Computed values

r²SCAN gives Mo2PtCo in Pmm2 a density of states within about 0.2 eV of the Fermi level of 0.589 states/eV per atom and a mean Fermi velocity of 4.744 10⁵ m/s.
PBEsol gives monoclinic InSn in C2/m a density of states within about 0.2 eV of the Fermi level of 0.458 states/eV per atom and a mean Fermi velocity of 13.18 10⁵ m/s.
HSE06 gives trigonal Al3Ru2 in P-3m1 a lowest optical phonon at the zone centre (negative if imaginary) of 146.2 cm⁻¹.
PBEsol predicts that tetragonal ordered Sc0.5In0.5N in I4_1/amd has a computed smallest direct gap of 1.812 eV.
N12 gives hexagonal Ta3C2P in P6_3/mmc a computed band gap of 0.00 eV.
r²SCAN gives monoclinic BaAsPN4 in Cc a density of 4.934 g/cm³, a mean distance to the nearest neighbour of 1.831 Å, a lattice constant a of 7.380 Å, a lattice constant b of 12.64 Å, a lattice constant c of 5.499 Å and a β of the conventional cell of 128.2 °.
r²SCAN predicts that monoclinic In2CuGa3O6 in C2/m (biaxially strained by -1.5% in the (001) plane) has a density of states within about 0.4 eV of the Fermi level of 0.207 states/eV per atom, an energy relative to the unstrained cell of 5.713 meV/atom and a mean in-plane stress, positive in tension of -5.157 GPa.
rev-vdW-DF2+U+SOC predicts that hexagonal VTe2 in P-6m2 (remark: doubtful: the gap is so narrow that the bands may be crossed or inverted) has a computed band gap of 0.09 eV.